MoCl5 adsorbed on a full inhibitor layer of methanesulfonic acid (bound by MeSO3H + OH* → CH3SO3* + H2O; 3.4 per nm²), less one molecule per cell, on amorphous SiO2 surface with an OH density of 4.1 nm⁻² (cell footprint 1.45 nm², gas pressure set to 10 Pa) was studied in transition-state theory on rev-vdW-DF2//r2SCAN+rVV10 (remark: not checked against measurements; one patch of a glass that a learned potential made; the slab has a lower form; with estimated vibrations), where its log10(equilibrium coverage) of the molecularly adsorbed species at 400 °C, as a fraction of sites and with reactions neglected equals -8.3.